Simulation summary

Q: What does r²SCAN give for the (100) surface of Ga4AlAs5 (Imm2) (4.0 Å film)?
A: The calculated smallest direct gap is 1.994 eV.
Measurements on Al0.2Ga0.8As (alloy, F-43m) find a band gap of 1.76 eV (film, low temperature, -400 mV bias, photocurrent onset).

Q: What does PBEsol give for the (100) surface plane of FeF2 (iron(II) fluoride) (C2/m) (7.7 Å thick film) (remark: not the ground state)?
A: The surface energy is 0.40 J/m2.

Q: What does PET-OMat-S (machine-learned potential) give for AgHg2GaSe4 (I-42m)?
A: The shear modulus (Hill average) is 15.62 GPa, the Young's modulus (Hill average) is 42.00 GPa, the elastic constant C11 is 57.98 GPa, the elastic constant C12 is 39.35 GPa, the elastic constant C13 is 38.72 GPa and the elastic constant C33 is 54.62 GPa.

Task: estimate the RS-DDH result for neutral V_O (next to 2 B) in SrBPO5 (strontium borophosphate) (P3121) (24-atom supercell).
Answer: calculated widest gap near the Fermi level 7.751 eV and calculated gap between filled and empty levels 7.751 eV

Task: estimate the r²SCAN result for Au_Co in CoOsF6 (R-3) (1 out of 4) (remark: doubtful: two programs disagree under PBEsol).
Answer: substitution energy 3.25 eV

Task: estimate the HSE12s+SOC result for the WMoCr (100) surface (P4/nmm) (6.1 Å thick film).
Answer: calculated band gap 0.00 eV

Task: estimate the r²SCAN result for a neutral Si vacancy (site 1 of 2) in Ge7Si3 (I-4m2) (50-atom cell).
Answer: mean outward shift of the defect site's first shell of neighbours -0.144 Å and largest shift of a host atom 0.154 Å

Task: estimate the HSE06 result for the Pd2AuBi4 (10-11) surface (R-3m) (7.8 Å thick film) (remark: doubtful: it includes the strain energy of another functional's geometry).
Answer: surface energy 0.41 J/m2

Task: estimate the HSE06+D3(BJ) result for As_S (site 4 of 4) in W3MoS4Se2Te2 (P3m1) (1 out of 16) (remark: doubtful).
Answer: net spin moment of the cell 0.500 μB and largest spin moment on one atom 0.094 μB

Task: estimate the r²SCAN result for neutral V_N (next to 1 Sc and 5 Y) in YScN2 (C2/m) (32-atom supercell).
Answer: calculated widest gap near the Fermi level 0.676 eV and calculated gap between filled and empty levels 0.000 eV

Q: What does PBEsol+DMFT give for Au_Ru (next to 4 Al, 1 Pt, 5 Ru and 4 Ti) in TiRu2Pt2Al3 (P4mm) (1 out of 8)?
A: The largest lasting moment of a d shell in the paramagnet is 0.100 μB and the largest instantaneous moment of a d shell is 1.550 μB.

Q: What does vdW-DF3-opt2 give for the (11-20) surface of LiGeBiTe3 (P3m1) (8.5 Å film)?
A: The electron affinity is 3.98 eV.